With DFT (PBE), we obtain for Fe8Co5Pd3 (Cmm2) (-3% biaxial strain in the (001) plane) a longest Fe–X distance (X = first-shell neighbor) of 3.087 Å and a strain perpendicular to the (001) plane of 3.256 %.
Calculations on monoclinic Fe₃P₂O₁₀ (C2/m, No. 12) (uniaxial strain ∥ [100]: -1%) with DFT (PBE) yield a longest Fe–X distance (X = first-shell neighbor) of 2.090 Å and a mean lateral strain ε_lat of 0.204 %.
Calculations on orthorhombic Co₅Fe₃B₄ (Amm2, No. 38) (uniaxial strain ∥ [010]: +3%) with DFT (PBE) yield a longest Fe–X distance (X = first-shell neighbor) of 2.760 Å and a mean lateral strain ε_lat of -0.897 %.
Calculations on orthorhombic FeMoB (Fmmm, No. 69) ((001) in-plane biaxial strain of +3%) with DFT (PBE) yield a longest Fe–X distance (X = first-shell neighbor) of 2.986 Å and a strain perpendicular to the (001) plane of -2.100 %.
Calculations on orthorhombic NiPdPtFe₉ (Amm2, No. 38) ((100) in-plane biaxial strain of -1.5%) with DFT (PBEsol) yield a longest Fe–X distance (X = first-shell neighbor) of 2.629 Å and a strain perpendicular to the (100) plane of 2.428 %.
With rev-vdW-DF2, we obtain for orthorhombic NiFeSSe (Pmm2, No. 25) ((001) in-plane biaxial strain of +2%) a longest Fe–X distance (X = first-shell neighbor) of 2.655 Å and a strain perpendicular to the (001) plane of -1.980 %.
Calculations on MnFe2Co (P2/m) (+1% biaxial strain in the (001) plane) with DFT (PBE) yield a longest Fe–X distance (X = first-shell neighbor) of 2.484 Å and a strain perpendicular to the (001) plane of -0.765 %.
Calculations on FeCo2 (C2/m) (+1.5% biaxial strain in the (001) plane) with DFT (PBEsol) yield a longest Fe–X distance (X = first-shell neighbor) of 2.560 Å and a strain perpendicular to the (001) plane of -1.773 %.